Simulation summary

Task: estimate the GAM result for Zr$_{4}$FeAl$_{2}$O (P-3m1).
Answer: enthalpy of formation -0.45 eV per atom

Q: What does LDA give for Ba$_{2}$IrAu (R3m) (biaxially strained by +1.2% in the (0001) plane) (remark: doubtful: the average over energy may be far from the value at the Fermi level itself, and can even change the other way)?
A: The near-Fermi-level density of states (DOS, window half-width ≈ 0.2 eV) is 0.725 states/eV per atom.

Q: What does LDA give for Zn$_{3}$CdHgSeTe$_{4}$ (Pm) (uniaxial [010] strain of +1.5%) (remark: doubtful: the gap is so narrow that the bands may be crossed or inverted)?
A: The calculated E$_{g}$^dir is 0.039 eV.

Task: estimate the r²SCAN+D3(BJ) result for Si$_{2}$SSe$_{3}$ (C2/m) (C2/m configuration, 0% heteroatomic pairs).
Answer: volume per atom 27.1 Å³/atom